Calculated properties

According to r2SCAN, triclinic Hg$_{5}$CdS$_{2}$Se$_{4}$ in P1, #1 (under biaxial strain of +0.5% in the (001) plane) (remark: without LO-TO splitting) has a maximum zone-center phonon frequency (no LO-TO splitting) of 261 cm^-1. At the vdW-DF-C09 level, rhombohedral lithium silver chloride Li$_{4}$AgCl$_{5}$ in R3m, #160 shows an E$_{form}$ of -1.74 eV/atom. According to SG4, orthorhombic HgCd$_{3}$SSe$_{3}$ in Amm2, #38 has an E$_{form}$ of -0.43 eV/atom. At the PBEsol level, NiAs-type MgSe in P63/mmc (+0.75% biaxial strain in the (0001) plane) shows an energy relative to the unstrained structure of 0.991 meV per atom and a mean in-plane normal stress in the tension-positive convention of 1.085 GPa. At the r2SCAN+SOC level, trigonal calcium aluminum carbide CaAl$_{2}$C$_{2}$ in P$\bar{3}$m1, #164 shows a hole effective mass m$_{h}$* harmonically averaged over directions of 0.475 m₀. As measured, InGaO3 (β-Ga2O3 type, C2/m) has a band gap of 3.3 eV (approximate). According to r2SCAN+D4, orthorhombic indium gallium oxide InGaO$_{3}$ in Cmc2$_{1}$, #36 has a calculated E$_{gap}$ of 2.24 eV. According to PET-OMat-S (machine-learned potential), Mg2Sc2MoWO8 in C2/m (+1.5% uniaxial strain along [010]) (remark: not the ground state; doubtful: it relaxed to a cell whose proportions differ from the given one's by over 8%) has an atomic volume of 12.6 Å^3/atom. According to PET-OMAD-S (machine-learned potential), AuZn5 in P-62m (at 2.5 GPa) has a lowest ω$_{opt}$(Γ) (< 0 if imaginary) of 84.68 cm^-1. At the HSE06 level, orthorhombic indium aluminum phosphide InAl$_{2}$P$_{3}$ in Imm2, #44 (under 2 GPa) shows a calculated lowest direct band-gap energy E$_{dir}$ of 2.312 eV. At the PET-MAD-S 1.6 (machine-learned potential) level, hexagonal sodium zirconium fluoride Na$_{2}$ZrF$_{6}$ in P$\bar{6}$2m, #189 shows an E$_{form}$ of -3.65 eV/atom. At the vdW-DF2 level, rhombohedral ordered Sn$_{0.25}$Ge$_{0.75}$ in R3m, #160 (under biaxial strain of +1% in the (0001) plane) shows a density of states N(E) averaged over approximately E$_{F}$ ± 0.2 eV of 0.159 states/eV per atom, an average v$_{F}$ of 5.524 10⁵ m/s, an energy relative to the unstrained structure of 1.426 meV per atom and a mean in-plane normal stress in the tension-positive convention of 0.828 GPa. At the r2SCAN level, L11 AgPt in R$\bar{3}$m, #166 shows a lowest ω$_{opt}$(Γ) (< 0 if imaginary) of 74.30 cm^-1. According to RS-DDH, tetragonal ZnSr$_{2}$Se$_{2}$F$_{2}$ in P$\bar{4}$m2, #115 (using the Sr$_{2}$ZnTe$_{2}$F$_{2}$ cell parameters) has a calculated lowest direct band-gap energy E$_{dir}$ of 2.907 eV. According to HISS+SOC, rhombohedral Al$_{5}$In$_{2}$As$_{5}$P$_{2}$ in R3m, #160 has a calculated lowest direct band-gap energy E$_{dir}$ of 2.116 eV. At the r2SCAN level, W3Ta in Pm-3n (remark: without LO-TO splitting) shows a maximum zone-center phonon frequency (no LO-TO splitting) of 223 cm^-1. According to PBEsol, orthorhombic Ti-Mo-Co compound TiMo$_{2}$Co in Imm2, #44 has a lowest ω$_{opt}$(Γ) (< 0 if imaginary) of 121.6 cm^-1. At the PBEsol level, tetragonal Zr-In-Ga compound ZrIn$_{2}$Ga in I4/mmm, #139 shows an E$_{form}$ of -0.39 eV/atom. At the r2SCAN level, CdSnSe in P3m1 shows a lowest ω$_{opt}$(Γ) (< 0 if imaginary) of 60.08 cm^-1. According to GAM, orthorhombic ZnHg$_{2}$CdTeS$_{3}$ in Amm2, #38 (+4.5% [010]/[001] shear strain) has an energy relative to the unstrained structure of 4.562 meV per atom and a stress in shear of 1.130 GPa. At the PBEsol level, tetragonal W-Ru-Pt-Ni compound WRuPtNi in I$\bar{4}$m2, #119 shows a θ$_{D}$ from elastic constants of 407.0 K. According to r2SCAN, orthorhombic Hf-Zr-In compound Hf$_{2}$ZrIn$_{9}$ in Fmmm, #69 has an average nearest-neighbor distance around Hf (CN = 12) of 3.165 Å. According to HSE06, trigonal TlMgO$_{6}$I in P312, #149 (under 16 GPa) has a calculated lowest direct band-gap energy E$_{dir}$ of 3.173 eV. According to PBEsol, TiW5Sb2 in P-4m2 has an electrical resistivity at 300 K of 23.8 micro-ohm cm. According to LDA, CrB-type NbB has an E$_{form}$ of -0.83 eV/atom.